Computed values

intermetallic Y2NiPtGa4 [No. 38]; r²SCAN; optical reflectivity R at 450 nm 48 %; optical reflectivity R at 550 nm 53 %; optical reflectivity R at 633 nm 56 %; optical reflectivity R at 650 nm 56 %
CuMn5S8 [F-43m]; r²SCAN; wavelength at the reflectance minimum 550 nm; reflectance at the dip 29 %
niobium telluride (Nb2Te9) [No. 2]; r²SCAN+rVV10; average electron effective mass 1.00 mₑ
Sc4Se3S2 [No. 12]; r²SCAN; unscreened intraband plasma energy 3.17 eV; smallest eigenvalue of the unscreened plasma frequency tensor 2.84 eV; lowest plasmon excitation energy 1.56 eV; spectral width of the transmission window above the plasmon 0.00 eV; solar absorptance α_s (opaque) 64 %; visible light transmittance of a 10 nm film 85 %